DFT results

Formula, Symmetry, Case, Functional, Result
orthorhombic SnRh2P, Pmmn, 119Sn Mössbauer effect, r2SCAN meta-GGA, isomer shift (IS) at the Sn site relative to CaSnO3 or SnO2 1.86 mm/s; tin quadrupole splitting Δ -0.91 mm/s; EFG Vzz (Sn) 10.2 ×10²¹ V/m²; Sn quadrupolar asymmetry parameter ηQ 0.70
tetragonal SnTl2La, P4/mmm, 119Sn Mössbauer effect, r2SCAN meta-GGA, isomer shift (IS) at the Sn site relative to CaSnO3 or SnO2 2.38 mm/s; tin quadrupole splitting Δ -1.82 mm/s; EFG Vzz (Sn) 22.0 ×10²¹ V/m²; Sn quadrupolar asymmetry parameter ηQ 0.00
UPdSn, P63/mmc, 119Sn Mössbauer spectrum, r2SCAN meta-GGA, isomer shift (IS) at the Sn site relative to CaSnO3 or SnO2 1.80 mm/s; tin quadrupole splitting Δ -0.40 mm/s; EFG Vzz (Sn) 4.79 ×10²¹ V/m²; Sn quadrupolar asymmetry parameter ηQ 0.15
tetragonal SnMgTh, I4/mmm, 119Sn Mössbauer effect, r2SCAN meta-GGA, isomer shift (IS) at the Sn site relative to CaSnO3 or SnO2 1.82 mm/s; tin quadrupole splitting Δ -0.45 mm/s; EFG Vzz (Sn) 5.40 ×10²¹ V/m²; Sn quadrupolar asymmetry parameter ηQ 0.00
Ba2Pt3SnO12, Cm, 119Sn Mössbauer spectrum, r2SCAN meta-GGA, isomer shift (IS) at the Sn site relative to CaSnO3 or SnO2 0.23 mm/s; tin quadrupole splitting Δ -0.55 mm/s; EFG Vzz (Sn) 6.58 ×10²¹ V/m²; Sn quadrupolar asymmetry parameter ηQ 0.12
orthorhombic SnAuPdRh, Pmmm, 119Sn Mössbauer effect, r2SCAN meta-GGA, isomer shift (IS) at the Sn site relative to CaSnO3 or SnO2 1.65 mm/s; tin quadrupole splitting Δ -0.68 mm/s; EFG Vzz (Sn) 8.06 ×10²¹ V/m²; Sn quadrupolar asymmetry parameter ηQ 0.36
Au3Zn2Sn2, C2/m, 119Sn Mössbauer spectrum, r2SCAN meta-GGA, isomer shift (IS) at the Sn site relative to CaSnO3 or SnO2 2.72 mm/s; tin quadrupole splitting Δ -0.41 mm/s; EFG Vzz (Sn) 4.95 ×10²¹ V/m²; Sn quadrupolar asymmetry parameter ηQ 0.01
tetragonal Sn2InMg2, P4/mbm, 119Sn Mössbauer effect, r2SCAN meta-GGA, isomer shift (IS) at the Sn site relative to CaSnO3 or SnO2 2.40 mm/s; tin quadrupole splitting Δ 1.15 mm/s; EFG Vzz (Sn) -13.2 ×10²¹ V/m²; Sn quadrupolar asymmetry parameter ηQ 0.57
cubic SnPtPdRh, F-43m, 119Sn Mössbauer effect, r2SCAN meta-GGA, isomer shift (IS) at the Sn site relative to CaSnO3 or SnO2 1.33 mm/s; tin quadrupole splitting Δ 0.00 mm/s
In4SnBr6, P4/mnc, 119Sn Mössbauer spectrum, r2SCAN+rVV10, isomer shift (IS) at the Sn site relative to CaSnO3 or SnO2 4.23 mm/s; tin quadrupole splitting Δ 0.33 mm/s; EFG Vzz (Sn) -4.04 ×10²¹ V/m²; Sn quadrupolar asymmetry parameter ηQ 0.00
tetragonal Sn2FeCaO6, P42/nmc, 119Sn Mössbauer effect, r2SCAN meta-GGA, isomer shift (IS) at the Sn site relative to CaSnO3 or SnO2 0.10 mm/s; tin quadrupole splitting Δ 0.42 mm/s; EFG Vzz (Sn) -4.85 ×10²¹ V/m²; Sn quadrupolar asymmetry parameter ηQ 0.49
orthorhombic SnSr2N, Cmcm, 119Sn Mössbauer effect, r2SCAN+rVV10, isomer shift (IS) at the Sn site relative to CaSnO3 or SnO2 2.33 mm/s; tin quadrupole splitting Δ 0.94 mm/s; EFG Vzz (Sn) -11.2 ×10²¹ V/m²; Sn quadrupolar asymmetry parameter ηQ 0.29
orthorhombic ordered Sn0.5Ge0.5Se, Pmn21, 119Sn Mössbauer effect, r2SCAN+rVV10, isomer shift (IS) at the Sn site relative to CaSnO3 or SnO2 3.28 mm/s; tin quadrupole splitting Δ 1.01 mm/s; EFG Vzz (Sn) -12.0 ×10²¹ V/m²; Sn quadrupolar asymmetry parameter ηQ 0.35
hexagonal Sn2Pd4YLa, P-6m2, 119Sn Mössbauer effect, r2SCAN meta-GGA, isomer shift (IS) at the Sn site relative to CaSnO3 or SnO2 1.66 mm/s; tin quadrupole splitting Δ -1.18 mm/s; EFG Vzz (Sn) 14.2 ×10²¹ V/m²; Sn quadrupolar asymmetry parameter ηQ 0.00
Mg14ZnSn, P-6m2, 119Sn Mössbauer spectrum, r2SCAN meta-GGA, isomer shift (IS) at the Sn site relative to CaSnO3 or SnO2 2.27 mm/s; tin quadrupole splitting Δ -0.32 mm/s; EFG Vzz (Sn) 3.89 ×10²¹ V/m²; Sn quadrupolar asymmetry parameter ηQ 0.00
Na3Cr3SnS8, R-3m, 119Sn Mössbauer spectrum, r2SCAN meta-GGA, isomer shift (IS) at the Sn site relative to CaSnO3 or SnO2 1.18 mm/s; tin quadrupole splitting Δ -0.08 mm/s; EFG Vzz (Sn) 0.90 ×10²¹ V/m²; Sn quadrupolar asymmetry parameter ηQ 0.36
rhombohedral SnPbAg2Br6, R-3, 119Sn Mössbauer effect, r2SCAN+rVV10, isomer shift (IS) at the Sn site relative to CaSnO3 or SnO2 4.17 mm/s; tin quadrupole splitting Δ 0.06 mm/s; EFG Vzz (Sn) -0.70 ×10²¹ V/m²; Sn quadrupolar asymmetry parameter ηQ 0.00
inverse spinel magnesium orthostannate, Imma, 119Sn Mössbauer effect, r2SCAN meta-GGA, isomer shift (IS) at the Sn site relative to CaSnO3 or SnO2 0.21 mm/s; tin quadrupole splitting Δ 0.97 mm/s; EFG Vzz (Sn) -11.3 ×10²¹ V/m²; Sn quadrupolar asymmetry parameter ηQ 0.49
monoclinic Sn2SrGeBr8, P2/m, 119Sn Mössbauer effect, r2SCAN+rVV10, isomer shift (IS) at the Sn site relative to CaSnO3 or SnO2 4.22 mm/s; tin quadrupole splitting Δ 0.12 mm/s; EFG Vzz (Sn) -1.43 ×10²¹ V/m²; Sn quadrupolar asymmetry parameter ηQ 0.36
monoclinic SnSc6As2S3, C2/m, 119Sn Mössbauer effect, r2SCAN meta-GGA, isomer shift (IS) at the Sn site relative to CaSnO3 or SnO2 1.99 mm/s; tin quadrupole splitting Δ -0.72 mm/s; EFG Vzz (Sn) 8.33 ×10²¹ V/m²; Sn quadrupolar asymmetry parameter ηQ 0.48
trigonal SnEuTeO6, P312, 119Sn Mössbauer effect, r2SCAN meta-GGA, isomer shift (IS) at the Sn site relative to CaSnO3 or SnO2 0.25 mm/s; tin quadrupole splitting Δ -0.49 mm/s; EFG Vzz (Sn) 5.89 ×10²¹ V/m²; Sn quadrupolar asymmetry parameter ηQ 0.00
monoclinic SnNpCs2Te4, P2/m, 119Sn Mössbauer effect, r2SCAN+rVV10, isomer shift (IS) at the Sn site relative to CaSnO3 or SnO2 3.56 mm/s; tin quadrupole splitting Δ -0.23 mm/s; EFG Vzz (Sn) 2.79 ×10²¹ V/m²; Sn quadrupolar asymmetry parameter ηQ 0.16
hexagonal Bi2Sn3PdSr3, P-62m, 119Sn Mössbauer effect, r2SCAN+rVV10, isomer shift (IS) at the Sn site relative to CaSnO3 or SnO2 2.37 mm/s; tin quadrupole splitting Δ 1.22 mm/s; EFG Vzz (Sn) -13.8 ×10²¹ V/m²; Sn quadrupolar asymmetry parameter ηQ 0.61
NiSn2F6, C2/c, 119Sn Mössbauer spectrum, r2SCAN meta-GGA, isomer shift (IS) at the Sn site relative to CaSnO3 or SnO2 3.81 mm/s; tin quadrupole splitting Δ 1.62 mm/s; EFG Vzz (Sn) -19.0 ×10²¹ V/m²; Sn quadrupolar asymmetry parameter ηQ 0.45
hexagonal Sn3InMg5, P63/mcm, 119Sn Mössbauer effect, r2SCAN meta-GGA, isomer shift (IS) at the Sn site relative to CaSnO3 or SnO2 2.27 mm/s; tin quadrupole splitting Δ 0.73 mm/s; EFG Vzz (Sn) -8.68 ×10²¹ V/m²; Sn quadrupolar asymmetry parameter ηQ 0.30
triclinic SnCrBeF6, P1, 119Sn Mössbauer effect, r2SCAN+rVV10, isomer shift (IS) at the Sn site relative to CaSnO3 or SnO2 3.79 mm/s; tin quadrupole splitting Δ 1.69 mm/s; EFG Vzz (Sn) -20.0 ×10²¹ V/m²; Sn quadrupolar asymmetry parameter ηQ 0.36
tetragonal Sn2Pt7YP2, I4/mmm, 119Sn Mössbauer effect, r2SCAN meta-GGA, isomer shift (IS) at the Sn site relative to CaSnO3 or SnO2 2.12 mm/s; tin quadrupole splitting Δ 0.37 mm/s; EFG Vzz (Sn) -4.46 ×10²¹ V/m²; Sn quadrupolar asymmetry parameter ηQ 0.00
orthorhombic SnScAuSe3, Pnma, 119Sn Mössbauer effect, r2SCAN+rVV10, isomer shift (IS) at the Sn site relative to CaSnO3 or SnO2 2.99 mm/s; tin quadrupole splitting Δ -1.20 mm/s; EFG Vzz (Sn) 13.2 ×10²¹ V/m²; Sn quadrupolar asymmetry parameter ηQ 0.77
orthorhombic Bi2SnIn2Ba, Pmc21, 119Sn Mössbauer effect, r2SCAN+rVV10, isomer shift (IS) at the Sn site relative to CaSnO3 or SnO2 2.68 mm/s; tin quadrupole splitting Δ 0.79 mm/s; EFG Vzz (Sn) -9.27 ×10²¹ V/m²; Sn quadrupolar asymmetry parameter ηQ 0.45
MgIr2Sn, P4/mmm, 119Sn Mössbauer spectrum, r2SCAN meta-GGA, isomer shift (IS) at the Sn site relative to CaSnO3 or SnO2 1.00 mm/s; tin quadrupole splitting Δ 0.31 mm/s; EFG Vzz (Sn) -3.68 ×10²¹ V/m²; Sn quadrupolar asymmetry parameter ηQ 0.00
CuScSnSe3, P21/m, 119Sn Mössbauer spectrum, r2SCAN meta-GGA, isomer shift (IS) at the Sn site relative to CaSnO3 or SnO2 3.67 mm/s; tin quadrupole splitting Δ 0.40 mm/s; EFG Vzz (Sn) -4.65 ×10²¹ V/m²; Sn quadrupolar asymmetry parameter ηQ 0.46
monoclinic SnZrK2Te4, P2/m, 119Sn Mössbauer effect, r2SCAN+rVV10, isomer shift (IS) at the Sn site relative to CaSnO3 or SnO2 3.48 mm/s; tin quadrupole splitting Δ -0.16 mm/s; EFG Vzz (Sn) 1.94 ×10²¹ V/m²; Sn quadrupolar asymmetry parameter ηQ 0.19